crystal & system & theory & remark & result \\
\hline
a free-standing (111) film of 6 cation layers cut from monoclinic (P21/c) Hf0.5Zr0.5O2 & Hf and Zr in alternate planes, bare & PBEsol on r2SCAN+rVV10 geometries & not checked against measurements & surface formation energy (mean of both faces) 1.34 J/m2; E − E(bulk monoclinic P21/c) 341.6 meV per cation; magnitude of the vacuum potential step across the slab 0.01 eV \\
unsupported 6-cation-layer ZrO$_{2}$ (001) slab cleaved from the tetragonal P42/nmc phase & indices referred to a 3.6 × 3.6 × 5.2 Å cell, 1 O adsorbed as peroxide per 26 Å² surface cell on each side & HSE06 on r2SCAN+rVV10 geometries & not checked against measurements & surface formation energy (mean of both faces, relative to the crystal and free O2 at 0 K) 1.40 J/m2; energy with respect to the bulk monoclinic (P21/c) phase and isolated O$_{2}$ at 0 K 472.0 meV per cation; total energy of the corresponding bulk phase relative to the bulk m-phase (P21/c) 95.3 meV per cation; adsorption energy per O atom as peroxide, relative to the bare film and O$_{2}$ (negative if favorable) 0.206 eV; magnitude of the vacuum potential step across the slab 0.00 eV; ionization energy shift with respect to the bare film (referenced to the bulk band edge, average of both faces) 0.09 eV \\
free-standing (001) slab of polar orthorhombic (Pca21) HfO$_{2}$ with 12 cation layers & polar c axis, 26 Å² surface cell with 2 H$_{2}$O adsorbed per face and 1 H⁺ moved from the P+ face to the P− face & one-shot HSE06 on r2SCAN+rVV10 orbitals and geometries & not checked against measurements & surface formation energy (mean of both faces, relative to the crystal and free H2O at 0 K) -0.08 J/m2; energy with respect to the bulk monoclinic (P21/c) phase and isolated H$_{2}$O at 0 K 61.0 meV per cation; total energy of the corresponding bulk phase relative to the bulk m-phase (P21/c) 71.9 meV per cation \\